{"compound": "wurtzite GaN", "space_group": "P63mc", "system": "Ge on Ga's site next to a vacancy of Ga, net spin 3 μB at charge +1 and 2 μB at charge 0", "method": "r2SCAN", "remark": "the spin is unsure; such values missed their lab check", "luminescence band width at 0 K for capture of an electron by the defect with charge +1 [eV]": 0.31}
{"compound": "silicon", "system": "substitutional Ge next to interstitial Fe, net spin 3 μB at charge +1 and 2 μB at charge 0", "method": "DD-r2SCAN", "remark": "the pair isn't bound at some charges; such values missed their lab check", "luminescence band width at 0 K for capture of an electron by the defect with charge +1 [eV]": 0.12, "PL FWHM (0 K, hole capture, initial charge 0) [eV]": 0.12}
{"compound": "monoclinic hafnia", "system": "N-on-O substitution next to an O vacancy, on the O site with 3 Hf neighbours at a mean 2.08 Å and the O site with 3 Hf neighbours at a mean 2.08 Å, net spin 1 μB at charge +2 and 0 μB at charge +1, in a metastable form at charge +1", "method": "DD-r2SCAN", "remark": "one charge is never the lowest (negative U); such values missed their lab check", "luminescence band width at 0 K for capture of an electron by the defect with charge +2 [eV]": 0.53}
{"compound": "4H-SiC", "space_group": "P63mc", "system": "Be on Si's site next to Mg on Si's site, on the hexagonal site of Si and the hexagonal site of Si, net spin 1 μB at charge -1 and 0 μB at charge -2, in a metastable form at charge -2", "method": "DD-r2SCAN", "remark": "the spin is unsure; such values missed their lab check", "luminescence band width at 0 K for capture of an electron by the defect with charge -1 [eV]": 0.43, "PL FWHM (0 K, hole capture, initial charge -2) [eV]": 0.36}